First-principles data

crystal & symmetry & case & theory & remark & E − E(P3m1 order, 22% unlike pairs) [meV atom⁻¹] \\
\hline
trigonal Mo₂STe₃ & P3m1, No. 156 & P3m1 chemical order, 18% hetero-pairs & MS1 & doubtful: it includes the strain energy of another functional's geometry & 0.092 \\